First-principles data

HSE06 hybrid DFT predicts that Mg4Pt4Zn3In (No. 215) (remark: doubtful) has an average DOS within approximately ±0.4 eV of the Fermi level of 0.341 states/eV per atom and a mixing enthalpy with respect to F-43m MgPtIn and F-43m MgPtZn of 19.95 meV per atom. DFT-LDA predicts that Mg2Y3Au3Zn (Cm) has an average DOS within approximately ±0.4 eV of the Fermi level of 0.731 states/eV per atom. DFT (PBEsol) predicts that Co4MnAlGa2 (No. 123) has an average DOS within approximately ±0.4 eV of the Fermi level of 0.630 states/eV per atom, a spin polarisation of the electronic states near the Fermi level of 47.33 %, a maximum local spin moment of 2.817 μB and a mixing enthalpy with respect to Fm-3m Co2MnGa and Fm-3m Co2AlGa of 13.25 meV per atom. r2SCAN+SOC gives a neutral U-on-Sb antisite in USb (Fm-3m) (32-atom cell) (remark: doubtful) an average DOS within approximately ±0.4 eV of the Fermi level of 1.308 states/eV per atom, a net spin magnetization integrated over the cell of 33.72 μB, a maximum local spin moment of 2.421 μB and a largest magnitude of the atomic orbital moment μ_L of 1.594 μB. r2SCAN meta-GGA gives Ga substituting for Sb (Ga_{Sb}) in Au3Sb2 (No. 72) (on 1 of 12 sublattice sites) an average DOS within approximately ±0.4 eV of the Fermi level of 0.379 states/eV per atom. DFT (PBEsol) predicts that a neutral Nb-on-Pd antisite defect (Nb_{Pd}) (site 2 of 5) in NbPd14Au (No. 123) (32-atom simulation cell) has an average DOS within approximately ±0.4 eV of the Fermi level of 0.959 states/eV per atom. r2SCAN meta-GGA predicts that Cu substituting for Ir (Cu_{Ir}) in ZrIrRhIn (No. 119) (on 1 of 8 sublattice sites) has an average DOS within approximately ±0.4 eV of the Fermi level of 0.362 states/eV per atom. HSE06 hybrid DFT gives Si substituting for As (site 3 of 3) in Ca2TiNi3As4 (C222) (1 in 12) (remark: doubtful: the average over energy may be far from the value at the Fermi level itself, and can even change the other way) an average DOS within approximately ±0.4 eV of the Fermi level of 0.296 states/eV per atom. DFT (PBEsol) predicts that PtTe2 (P-3m1) has an average DOS within approximately ±0.4 eV of the Fermi level of 0.397 states/eV per atom. AM05 predicts that Mg substituting for Bi (site 2 of 4) in SrLa2Bi9 (P4/mmm) (1 in 18) has an average DOS within approximately ±0.4 eV of the Fermi level of 0.507 states/eV per atom. rev-vdW-DF2 predicts that Sc3In (No. 221) has an average DOS within approximately ±0.4 eV of the Fermi level of 1.420 states/eV per atom. DFT-LDA gives P substituting for Ge (P_{Ge}) (site 5 of 5) in Sn6CGe5 (No. 1) (on 1 of 10 sublattice sites) an average DOS within approximately ±0.4 eV of the Fermi level of 0.189 states/eV per atom. HSE06 hybrid DFT gives Cu substituting for Pd (Cu_{Pd}) (13-fold site) in Pd3Ge (No. 140) (on 1 of 24 sublattice sites) an average DOS within approximately ±0.4 eV of the Fermi level of 0.205 states/eV per atom. r2SCAN meta-GGA predicts that Mg substituting for Ge (Mg_{Ge}) in Y5Ge3 (No. 193) (on 1 of 12 sublattice sites) has an average DOS within approximately ±0.4 eV of the Fermi level of 0.623 states/eV per atom. TM gives a neutral Co vacancy (V_{Co}) in Sc2CoGa (No. 225) (32-atom simulation cell) (remark: not the ground state) an average DOS within approximately ±0.4 eV of the Fermi level of 0.573 states/eV per atom, a spin polarisation of the electronic states near the Fermi level of 10.00 %, a net spin magnetization integrated over the cell of 7.374 μB and a maximum local spin moment of 1.531 μB. vdW-DF3-opt1 predicts that TaPd6Bi (P4/mmm) has an average DOS within approximately ±0.4 eV of the Fermi level of 0.568 states/eV per atom.